Simulation summary

GGA-PBEsol gives the band of the symmetric C-H stretch of CH3 bonded to C (one mode per cell) at the reacting site after the step O-MoCl4* + AlEt3 → O-MoEtCl3* + AlEt2Cl (earlier: MoCl5 binds at O-H and loses Cl as HCl) on α-cristobalite SiO2(101) with 4.9 single silanols per nm² (1.6 nm² cell) (remark: such values missed their lab check in r2SCAN+rVV10; another conformer than in r2SCAN+rVV10; the product may have lower forms) a harmonic wavenumber of 2942 1/cm.